Calculated properties

## Ru(Me-amd)2(CO)2 adsorbed on Al-terminated RuAl(100) precovered with 14.9 Al per nm², 1.61 nm² cell, Me-amd: N,N'-dimethylacetamidinate
rev-vdW-DF2 results
remark: this method missed its lab check on clean surfaces; the surface itself rearranges; the layer is metastable
adsorption energy (negative values indicate binding): -2.23 eV

## Ir(acac)(CO)2 on O-covered Ir(111) at 7.4 O per nm², 1.61 nm² cell, acac: acetylacetonate
optB88-vdW//rev-vdW-DF2 results
remark: the same calculation in rev-vdW-DF2 missed its lab check on clean surfaces
adsorption energy (negative values indicate binding): -1.87 eV
ΔE_ads relative to the clean surface (positive = weaker adsorption): 1.13 eV

## atomic Cl adsorbed on Si-terminated Mo3Si(110) precovered with 17.7 Mo per nm², 1.35 nm² cell
r²SCAN+rVV10//rev-vdW-DF2 results
remark: the same calculation in rev-vdW-DF2 missed its lab check on clean surfaces
adsorption energy (negative values indicate binding): -5.41 eV
ΔE_ads relative to the clean surface (positive = weaker adsorption): -2.06 eV

## CH4 adsorbed on F-terminated Si(111), with one F on each top Si atom, adsorbed without dissociation, 0.87/nm²
RPBE-D3//r²SCAN+rVV10 results
remark: not checked against measurements; an idealized termination
E_ads (negative for stable adsorption): -0.10 eV

## NO adsorbed on Mo(110) precovered with 2.9 (CH3)3CN per nm², 1.75 nm² cell
RPBE//rev-vdW-DF2 results
remark: the same calculation in rev-vdW-DF2 missed its lab check on clean surfaces
adsorption energy (negative values indicate binding): -2.75 eV

## N(CH3)3 adsorbed on θ-CuAl2(101) (Al/Cu-terminated)
r²SCAN+rVV10//rev-vdW-DF2 results
remark: the same calculation in rev-vdW-DF2 missed its lab check
adsorption energy (negative values indicate binding): -1.25 eV
formation energy w.r.t. CH4(g) + NH3(g) + H2(g): 1.71 eV

## O2 adsorbed on fluorinated rutile GeO2(110) with 5.6 terminal and 5.6 bridging F per nm², adsorbed without dissociation, 0.93/nm²
r²SCAN+rVV10 results
remark: not checked against measurements; depends on the slab's thickness
E_ads (negative for stable adsorption): -0.13 eV

## β-Si3N4(10-10) surface bearing 4.5 NH2 and 4.5 NH per nm², with adsorbed WF6, adsorbed without dissociation, 0.76/nm²
RPBE-D3//r²SCAN+rVV10 results
remark: not checked against measurements; a bond of the surface opens
E_ads (negative for stable adsorption): -0.82 eV

## SiH4 adsorbed on Si-terminated tetragonal MoSi2(112) precovered with 9.7 CO per nm², 1.24 nm² cell
optB88-vdW//rev-vdW-DF2 results
remark: the same calculation in rev-vdW-DF2 missed its lab check on clean surfaces; the surface itself rearranges; an adsorbed state may be short-lived; the layer has a lower arrangement that the search missed; may include a further rebuilding of the surface
adsorption energy (negative values indicate binding): -0.49 eV
ΔE_ads relative to the clean surface (positive = weaker adsorption): -0.21 eV

## HfCp(NMe2)3 adsorbed on hydroxylated monoclinic HfO2(001), with 7.6 bridging OH per nm², adsorbed without dissociation, 0.95/nm²
RPBE-D3//r²SCAN+rVV10 results
remark: not checked against measurements; partly dissociated, with a bond stretched by over 18%; at best metastable, as a reacted form is lower in r2SCAN+rVV10
E_ads (negative for stable adsorption): -0.90 eV

## tmeda adsorbed on Co/Si-terminated CoSi2(110), tmeda: tetramethylethylenediamine
r²SCAN+rVV10//rev-vdW-DF2 results
remark: the same calculation in rev-vdW-DF2 missed its lab check
adsorption energy (negative values indicate binding): -1.71 eV
formation energy w.r.t. CH4(g) + NH3(g) + H2(g): 4.77 eV

## HCOOH on Pt(111)
optB88-vdW//rev-vdW-DF2 results
remark: the same calculation in rev-vdW-DF2 missed its lab check
adsorption energy (negative values indicate binding): -0.64 eV
formation energy w.r.t. H2O(g) + CH4(g) + H2(g): 1.26 eV